Simulation summary

Crystal; Space group; System; Method; Remark; Result; measured
Sc2Ge2Se5; -; sheet, -1% biaxial strain in its plane; DFT-LDA; -; valence band maximum below the vacuum level 5.8 eV; -
CCd2Mg6N; #123; -; DFT (PBE); -; mean density of states in a window of roughly ±0.2 eV centred on EF 0.318 states/eV per atom; -
Cu2NiO3 (copper nickel oxide); #131; -; DFT (PBE); without LO-TO splitting; highest phonon wavenumber at q = 0 (without LO–TO splitting) 580 cm-1; -
ordered GeS0.5Te0.5; #8; -2% (100) biaxial strain; HSE06@PBE; -; calculated minimum direct band gap 0.632 eV; -
La2ScHf; Pmm2; -; PET-OMat-S (machine-learned potential); -; formation enthalpy 0.2 eV/atom; -
Bi2S3 (bismuth sulfide); -; isolated sheet, biaxially strained in plane by +2%; LDA (VWN); -; calculated bandgap energy 1.2 eV; -
Li2Ba2Mg2O5 (lithium barium magnesium oxide); #164; -; rigid-ion Morse (force field); -; volume 13 Å³/atom; -
SnSe2 (tin selenide); #72; -; DFT-LDA; -; CBM effective mass 0.48 m_0; SnSe2 (trigonal, P-3m1): electron mass = 2.9 m_e (density-of-states)
Ag3Bi2Ca3P; #174; -; DFT-LDA; doubtful; "C44 38.68 GPa; polycrystalline Poisson's ratio ν (Hill average) 0.290; longitudinal wave velocity of the polycrystalline aggregate 3.894 km s⁻¹; polycrystalline transverse sound velocity 2.117 km s⁻¹; θD^el 248.9 K"; -
CdV3PbO9 (cadmium vanadium lead oxide); #9; -; DFT (r2SCAN); -; maximum atom-resolved spin moment 1.000 μ_B; -
alpha-Ti; #194; +1.8% [0001]/[1-100] shear strain; DFT (r2SCAN); -; "mean density of states in a window of roughly ±0.2 eV centred on EF 0.909 states/eV per atom; mean carrier speed at the Fermi energy 3.109 10⁵ m/s; total energy per atom referenced to zero strain 0.971 meV per atom; shearing stress 0.988 GPa"; -
Li3Ag3PAs; P3m1; +1% uniaxial strain along [0001]; DFT (PBEsol); -; volume 16 Å³/atom; -